First-principles data

formula  case  method  remark  spin moment integrated in the departing fragment's atomic spheres at 14.43 fs [Bohr magnetons]  spin moment integrated in the departing fragment's atomic spheres at 29.12 fs [Bohr magnetons]  spin moment integrated in the departing fragment's atomic spheres at 42.4 fs [Bohr magnetons]  spin moment integrated in the departing fragment's atomic spheres at 60.1 fs [Bohr magnetons]  spin moment integrated in the departing fragment's atomic spheres at 80.83 fs [Bohr magnetons]  spin moment integrated in the departing fragment's atomic spheres at 107.83 fs [Bohr magnetons]
initially clean monoclinic HfO2(-111) with 3.1 S per nm² substituted for O  recoil ejection of HfS from the surface, 17.27 eV recoil along the outward surface normal applied to HfS as a unit, bridging ligands included, 4 Hf-O, 1 Hf-S and 1 S-Hf surface bonds, Hf 1.48 Å beneath the topmost atom, 1.31 nm² supercell, T = 0 K, single MD trajectory, fragment taken as the kicked atoms with any ligands carried along, less any that detached  r2SCAN molecular dynamics  may be off, as the trajectory didn't conserve energy well  0.00  0.00  0.00  0.00  0.00  0.00